Simulation summary

Crystal  System  Theory  Remark  Height of Sb above the clean surface's top atoms [Å]  Displacement of Sb from the lattice site [Å]  Distance from Sb to the nearest Si [Å]  Distance from Sb to the nearest Ti [Å]  Bader charge of Sb [e]  Largest displacement of a host atom [Å]
one Sb-for-Si substitution 0.6 Å deep in C54-type TiSi₂(111) with Si termination  a < b < c setting, Sb relaxes off-site  rev-vdW-DF2  the clean surface is partly reconstructed  0.17  0.83  2.67  2.68  -0.53  0.13